crystal, symmetry, method, remark, result
CsRb(BH4)2, R-3m, r²SCAN, -, field gradient Vzz (Cs) -2.32 ×10²¹ V/m²; field gradient's asymmetry (Cs) 0.00; quadrupole coupling size (Cs) 0.193 MHz; highest NQR line (Cs) 0.041 MHz; field gradient Vzz (Rb) 2.13 ×10²¹ V/m²; field gradient's asymmetry (Rb) 0.00
BiSn3Te4, "R-3m, #166", r2SCAN+rVV10, -, energy of formation -0.20 eV per atom
F6MgRb2V, "Fm-3m, #225", HSE06, -, sizes of the largest moments within atomic spheres (V) 2.31 μB
Sr3Mn2ZrO9, P-3m1, r2SCAN + spin-orbit coupling, -, magnetic anisotropy constant -0.018 MJ/m³; magnetic anisotropy energy -0.0099 meV per magnetic atom
NbW3, "Immm, #71", r²SCAN, "metallic, and in good metals electrons carry most of the heat", electronic thermal conductivity by Wiedemann Franz at 300 K 180 W/(m K); bulk over shear modulus 2.21; longitudinal sound speed 5.24 km/s; transverse sound speed 2.78 km/s; mean sound speed 3.11 km/s; Debye temperature 365 K; minimum lattice thermal conductivity 0.93 W/(m K)
In3Se4, P-43m, r2SCAN+rVV10, -, nearest neighbours (In–Se) 2.65 Å
Mg3Ru2ZnSn3, P-62m, r²SCAN, -, volume 17.8 Å³ per atom
YRhIrSi2, I-4m2, r²SCAN, -, energy of formation -1.19 eV per atom
HfI6Na2, "R-3, #148", r2SCAN+rVV10, -, mean electron mass 2.60 electron masses
RbLaGe(CN2)4, I-4, r²SCAN, -, distance to the next valence band 0.22 eV
Ag2CdGeS4, "I-42m, #121", r²SCAN, -, quadrupole coupling size (Ge) 0.199 MHz; highest NQR line (Ge) 0.033 MHz; field gradient Vzz (S) 13.1 ×10²¹ V/m²; field gradient's asymmetry (S) 0.42; quadrupole coupling size (S) 22.0 MHz; highest NQR line (S) 11.3 MHz
ZnTiMo(PO4)3, R3c, r2SCAN+U, -, volume 12.5 Å³ per atom